Calculated properties

CdZnTe2 (Cm), interstitial Te by r²SCAN+rVV10 with HSE06 band edges => transition level above valence band (+1/0) 0.35 eV, transition level below conduction band (+1/0) 1.49 eV